[LDA] cadmium chloride in R3̄m (remark: the highest polar mode's): TO phonon at Γ = 209 cm⁻¹
[PET-OMAD, harmonic, on a structure that the potential relaxed and DFT didn't] rocksalt sodium chloride in Fm3̄m: TO phonon at Γ = 167 cm⁻¹; vs expt.: zone-centre TO phonon = 164 cm⁻¹ (300 K, reststrahlen frequency)
[HSEsol] calcite-type FeBO3 in R-3c (remark: the highest polar mode's): TO phonon at Γ = 1243 cm⁻¹
[HSE06] platinum diselenide in P3̄m1 (remark: it relaxed far from the starting structure; the highest polar mode's): TO phonon at Γ = 243 cm⁻¹
[r2SCAN+D4] ceria (CeO₂) in Fm3̄m: TO phonon at Γ = 271 cm⁻¹; vs expt.: zone-centre TO phonon = 274 cm⁻¹ (F1u mode)
[r2SCAN+D4] 1T-zirconium disulfide (remark: the highest polar mode's): TO phonon at Γ = 328 cm⁻¹
[SCAN] rocksalt calcium selenide in Fm3̄m: TO phonon at Γ = 181 cm⁻¹; vs expt.: zone-centre TO phonon = 168 cm⁻¹
[PBE+U] spinel zinc thiochromite in Fd3̄m (remark: the highest polar mode's): TO phonon at Γ = 360 cm⁻¹
[vdW-DF3-opt2] rocksalt nickel oxide: TO phonon at Γ = 356 cm⁻¹; vs expt.: zone-centre TO phonon = 401 cm⁻¹ (298 K, infrared absorption)
[r2SCAN+rVV10] WOCl4 in I4 (remark: the highest polar mode's): TO phonon at Γ = 820 cm⁻¹
[PBE0] Ruddlesden-Popper strontium orthotitanate in I4/mmm (remark: the highest polar mode's): TO phonon at Γ = 545 cm⁻¹
[LDA] nickel tungstate in P2/c (remark: the highest polar mode's): TO phonon at Γ = 812 cm⁻¹
[rev-vdW-DF2] zincblende indium arsenide in F4̄3m: TO phonon at Γ = 203 cm⁻¹; vs expt.: zone-centre TO phonon = 6.57 THz (cubic)
[r2SCAN] LiYF4 in I41/a (remark: the highest polar mode's): TO phonon at Γ = 470 cm⁻¹
[r2SCAN+rVV10] Li2GeO3 in Cmc21 (remark: the highest polar mode's): TO phonon at Γ = 813 cm⁻¹
[RPBE] cubic gallium arsenide: TO phonon at Γ = 244 cm⁻¹; vs expt.: zone-centre TO phonon = 271 cm⁻¹ (table mostly at 300 K)
[PBE0] RuO2 in P42/mnm (remark: the highest polar mode's): TO phonon at Γ = 641 cm⁻¹
[LDA] rocksalt thulium monotelluride, 4f in valence: TO phonon at Γ = 139 cm⁻¹; vs expt.: zone-centre TO phonon = 115 cm⁻¹ (IR reflectivity)
[r2SCAN+rVV10] bromargyrite (silver bromide): TO phonon at Γ = 91.7 cm⁻¹; vs expt.: zone-centre TO phonon = 80 cm⁻¹ (infrared reflectivity oscillator fit)
[r2SCANh] rocksalt lithium chloride in Fm3̄m: TO phonon at Γ = 192 cm⁻¹; vs expt.: zone-centre TO phonon = 191 cm⁻¹ (infrared reflectivity oscillator fit)
[LDA] 3C-silicon carbide in F4̄3m: TO phonon at Γ = 798 cm⁻¹; vs expt.: zone-centre TO phonon = 796.2 cm⁻¹ (3C, single crystal, 298 K, zero-pressure value of fit to pressure-dependent data, Raman scattering)
[HSEsol] rubidium chlorate in R3m (remark: the highest polar mode's): TO phonon at Γ = 1014 cm⁻¹
[r2SCAN-L] NaCl-type ytterbium monosulfide: TO phonon at Γ = 222 cm⁻¹; vs expt.: zone-centre TO phonon = 203 cm⁻¹ (77 K, IR)
[HSE06+D3] NdVO4 in I41/amd (remark: the highest polar mode's): TO phonon at Γ = 833 cm⁻¹